First-principles data

RPBE on rescaled r²SCAN geometries gives a free-standing (0001) slab, 1.07 nm thick, of elemental ruthenium (Ru) (No. 194) (slab of 5 atomic layers, ordered N adlayer (7.9 atoms/nm²) on the top surface, 300 K, transport along [11-20]) (remark: not checked against measurements) a ballistic conductance per unit width at E − E_F = -0.2 eV of 16.2 G₀/nm, a ballistic conductance per unit width at E − E_F = -0.1 eV of 16.5 G₀/nm, a ballistic conductance per unit width at E − E_F = +0.1 eV of 16.6 G₀/nm and a ballistic conductance per unit width at E − E_F = +0.2 eV of 17.7 G₀/nm.

PBEsol on rescaled r²SCAN geometries predicts that a free-standing 0.42 nm thick (110) film of RuAl (Pm-3m) (2 atomic layers, 300 K, current along [1-10]) (remark: not checked against measurements) has a ballistic conductance per unit width at E − E_F = -0.2 eV of 5.96 G₀/nm, a ballistic conductance per unit width at E − E_F = -0.1 eV of 6.49 G₀/nm, a ballistic conductance per unit width at E − E_F = +0.1 eV of 4.98 G₀/nm and a ballistic conductance per unit width at E − E_F = +0.2 eV of 4.54 G₀/nm.

PBEsol + non-self-consistent spin-orbit coupling on rescaled r²SCAN geometries gives a free-standing (0001) slab, 0.66 nm thick, of niobium disilicide (NbSi2) (No. 180) (conduction along [11-20] at 300 K, 3 atomic planes thick) (remark: not checked against measurements) a ballistic conductance per unit width at E − E_F = -0.2 eV of 5.53 G₀/nm, a ballistic conductance per unit width at E − E_F = -0.1 eV of 4.52 G₀/nm, a ballistic conductance per unit width at E − E_F = +0.1 eV of 5.24 G₀/nm and a ballistic conductance per unit width at E − E_F = +0.2 eV of 5.40 G₀/nm.

RPBE on rescaled PBEsol geometries predicts that a free-standing (111) slab, 0.23 nm thick, of platinum (Pt) (No. 225) (1 atom thick, at 300 K, current in the [10-1] direction) (remark: not checked against measurements) has a ballistic conductance per unit width at E − E_F = -0.2 eV of 10.5 G₀/nm, a ballistic conductance per unit width at E − E_F = -0.1 eV of 8.54 G₀/nm, a ballistic conductance per unit width at E − E_F = +0.1 eV of 6.89 G₀/nm and a ballistic conductance per unit width at E − E_F = +0.2 eV of 6.22 G₀/nm.

RPBE on rescaled r²SCAN geometries predicts that a free-standing (110) slab, 0.45 nm thick, of tungsten silicide (WSi2) (No. 139) (conduction along [1-10] at 300 K, 2 atomic planes thick) (remark: not checked against measurements) has a ballistic conductance per unit width at E − E_F = -0.2 eV of 3.78 G₀/nm, a ballistic conductance per unit width at E − E_F = -0.1 eV of 2.85 G₀/nm, a ballistic conductance per unit width at E − E_F = +0.1 eV of 5.19 G₀/nm and a ballistic conductance per unit width at E − E_F = +0.2 eV of 4.54 G₀/nm.

RPBE on rescaled r²SCAN geometries predicts that a free-standing (100) slab, 0.61 nm thick, of scandium trialuminide (Al3Sc) (No. 221) (3 atomic layers, Al-terminated on both sides, ordered Cl adlayer of 6 atoms/nm² on the top surface, T = 300 K, transport along [011]) (remark: not checked against measurements) has a ballistic Landauer conductance per width of 4.75 G₀/nm, a ballistic electrical conductance divided by cross-section area of 0.593 ×10¹⁵ S/m², a Sharvin conductance per unit area relative to the bulk value of 1.06, a σ/σ_bulk (same constant τ) of 0.907 and a fraction of the adsorbate-free film's ballistic conductance along the same lattice direction of 0.829.

PBEsol + non-self-consistent spin-orbit coupling on rescaled r²SCAN geometries predicts that a free-standing (111) slab, 3.02 nm thick, of wolfram (W) (No. 229) (conduction along [1-21] at 300 K, 33 atomic planes thick) (remark: not checked against measurements) has a ballistic Landauer conductance per width of 14.5 G₀/nm, a ballistic electrical conductance divided by cross-section area of 0.373 ×10¹⁵ S/m², a Sharvin conductance per unit area relative to the bulk value of 0.435 and a σ/σ_bulk (same constant τ) of 0.210.

PBEsol + non-self-consistent spin-orbit coupling on rescaled r²SCAN geometries predicts that a free-standing (100) slab, 1.31 nm thick, of cobalt monosilicide (CoSi) (No. 198) (thickness: 24 atomic layers, termination on both faces: Co/Si cut 0.87 Å above the next Co/Si layer, temperature: 300 K, current direction: more conductive in-plane <100>) (remark: not checked against measurements; functionals differ widely on its moments) has a ballistic Landauer conductance per width of 4.76 G₀/nm, a ballistic electrical conductance divided by cross-section area of 0.280 ×10¹⁵ S/m², a Sharvin conductance per unit area relative to the bulk value of 3.77 and a σ/σ_bulk (same constant τ) of 3.16.

RPBE on rescaled r²SCAN geometries gives a free-standing (110) slab, 0.68 nm thick, of iridium (Ir) (No. 225) (slab of 5 atomic layers, ordered F adlayer (9.5 atoms/nm²) on the top surface, 300 K, transport along [1-10]) (remark: not checked against measurements; functionals differ widely on its moments) a ballistic Landauer conductance per width of 13.4 G₀/nm, a ballistic electrical conductance divided by cross-section area of 1.51 ×10¹⁵ S/m², a Sharvin conductance per unit area relative to the bulk value of 0.756, a σ/σ_bulk (same constant τ) of 0.470 and a fraction of the adsorbate-free film's ballistic conductance along the same lattice direction of 0.914.

r²SCAN on rescaled PBEsol geometries predicts that a free-standing (0001) slab, 2.97 nm thick, of cobalt metal (Co) (No. 194) (conduction along [1-100] at 300 K, 15 atomic planes thick) (remark: not checked against measurements) has a ballistic conductance per unit width at E − E_F = -0.2 eV of 36.9 G₀/nm, a ballistic conductance per unit width at E − E_F = -0.1 eV of 37.9 G₀/nm, a ballistic conductance per unit width at E − E_F = +0.1 eV of 39.9 G₀/nm and a ballistic conductance per unit width at E − E_F = +0.2 eV of 41.8 G₀/nm.

r2SCAN predicts that a free-standing (111) slab, 0.61 nm thick, of cobalt disilicide (CoSi2) (No. 225) (6-atomic-layer slab, both surfaces Si-terminated, unrelaxed spacing of 0.77 Å to the subsurface Co layer, T = 300 K, transport along [1-21]) (remark: not checked against measurements) has a ballistic conductance per unit width at E − E_F = -0.2 eV of 9.82 G₀/nm, a ballistic conductance per unit width at E − E_F = -0.1 eV of 9.06 G₀/nm, a ballistic conductance per unit width at E − E_F = +0.1 eV of 7.27 G₀/nm and a ballistic conductance per unit width at E − E_F = +0.2 eV of 6.30 G₀/nm.

RPBE on rescaled r²SCAN geometries gives a free-standing 1.13 nm thick (110) film of MoSi2 (I4/mmm) (5 atomic layers, with 5.6 O atoms/nm² adsorbed in an ordered layer on the top face, 300 K, current along [1-10]) (remark: not checked against measurements) a ballistic Landauer conductance per width of 4.07 G₀/nm, a ballistic electrical conductance divided by cross-section area of 0.276 ×10¹⁵ S/m², a Sharvin conductance per unit area relative to the bulk value of 2.38, a σ/σ_bulk (same constant τ) of 1.42 and a fraction of the adsorbate-free film's ballistic conductance along the same lattice direction of 0.719.